LiBeP (P4/nmm, No. 129) by r2SCAN+rVV10 → total magnetic moment per atom 0.00 Bohr magnetons per atom
Be<sub>4</sub>WN<sub>4</sub> (R3m, No. 160) by DFT (PBE) → total magnetic moment per atom 0.00 Bohr magnetons per atom
LiMgPdCu (P4/nmm, No. 129) by DFT (PBEsol) → total magnetic moment per atom 0.00 Bohr magnetons per atom
SrSbSe2F (P4/nmm) by rev-vdW-DF2 → total magnetic moment per atom 0.00 Bohr magnetons per atom
CaSb<sub>2</sub> (calcium diantimonide) (P4/nmm, No. 129) by r2SCAN meta-GGA → total magnetic moment per atom 0.00 Bohr magnetons per atom
MnRu<sub>3</sub>C (Pm-3m, No. 221) by DFT (PBE) → total magnetic moment per atom 0.61 Bohr magnetons per atom
AgFe2OF5 (Imm2) by HSE06 hybrid DFT → total magnetic moment per atom 0.00 Bohr magnetons per atom
Tl<sub>2</sub>CuNbSe<sub>4</sub> (Fddd, No. 70) by r2SCAN+rVV10 → total magnetic moment per atom 0.00 Bohr magnetons per atom
CsRbZrF<sub>6</sub> (R3, No. 146) by r2SCAN meta-GGA → total magnetic moment per atom 0.00 Bohr magnetons per atom
alpha-manganous sulfate by r2SCAN meta-GGA → total magnetic moment per atom 0.00 Bohr magnetons per atom
YCo<sub>3</sub>Ni<sub>2</sub> (P6/mmm, No. 191) by r2SCAN meta-GGA → total magnetic moment per atom 0.96 Bohr magnetons per atom
Na<sub>2</sub>(OH)<sub>2</sub>·3H<sub>2</sub>O (Cm, No. 8) by r2SCAN+rVV10 → total magnetic moment per atom 0.00 Bohr magnetons per atom
Ca<sub>3</sub>PtI<sub>4</sub> (P-3m1, No. 164) by rev-vdW-DF2 → total magnetic moment per atom 0.00 Bohr magnetons per atom
Ba<sub>5</sub>Mo<sub>2</sub>Tc<sub>2</sub>O<sub>15</sub> (P6<sub>3</sub>mc, No. 186) by r2SCAN+U (remark: the magnetic order is undecided) → total magnetic moment per atom 0.00 Bohr magnetons per atom
Lu2BiZrO4 (P4/mmm) by r2SCANh → total magnetic moment per atom 0.00 Bohr magnetons per atom
FrCaI<sub>3</sub> (Cmcm, No. 63) by r2SCAN+rVV10 → total magnetic moment per atom 0.00 Bohr magnetons per atom
Sr<sub>3</sub>TiO<sub>5</sub> (P4/mmm, No. 123) by r2SCAN meta-GGA → total magnetic moment per atom 0.00 Bohr magnetons per atom
CsPaS3 (Pm-3m) by r2SCAN+rVV10 → total magnetic moment per atom 0.00 Bohr magnetons per atom
Tl<sub>2</sub>ZnGeTe<sub>4</sub> (I-42m, No. 121) by r2SCAN+rVV10 → total magnetic moment per atom 0.00 Bohr magnetons per atom
Cs2SrMgBi2 (Pmc21) by r2SCAN+rVV10 → total magnetic moment per atom 0.00 Bohr magnetons per atom
CsNbCl<sub>6</sub> (caesium hexachloroniobate(V)) (R-3m, No. 166) by r2SCAN meta-GGA → total magnetic moment per atom 0.00 Bohr magnetons per atom
BaPtF6 (R-3) by r2SCAN meta-GGA → total magnetic moment per atom 0.00 Bohr magnetons per atom
LaSeI (P2<sub>1</sub>/c, No. 14) by DFT (PBE) → total magnetic moment per atom 0.00 Bohr magnetons per atom
Ni(OH)F (Pmn21) by PBE+U → total magnetic moment per atom 0.00 Bohr magnetons per atom
LaIrIn (P-62m, No. 189) by r2SCAN meta-GGA → total magnetic moment per atom 0.00 Bohr magnetons per atom
NaVN<sub>2</sub> (P4/nmm, No. 129) by r2SCAN meta-GGA → total magnetic moment per atom 0.00 Bohr magnetons per atom
AcZn2GeSi (I4mm) by r2SCAN+rVV10 → total magnetic moment per atom 0.00 Bohr magnetons per atom
CsFeTiO<sub>4</sub> (F-43m, No. 216) by r2SCAN+U → total magnetic moment per atom 0.00 Bohr magnetons per atom
TlThF<sub>5</sub> (Amm2, No. 38) by HSE06 hybrid DFT → total magnetic moment per atom 0.00 Bohr magnetons per atom
K<sub>2</sub>MnCr<sub>2</sub>Te<sub>5</sub> (P3m1, No. 156) by r2SCAN+rVV10 (remark: the magnetic order is undecided) → total magnetic moment per atom 1.10 Bohr magnetons per atom
Ba4Ni3O9 (P-6m2) by r2SCAN+U → total magnetic moment per atom 0.00 Bohr magnetons per atom
Pd<sub>3</sub>Ga (I4/mmm, No. 139) by DFT (PBE) → total magnetic moment per atom 0.00 Bohr magnetons per atom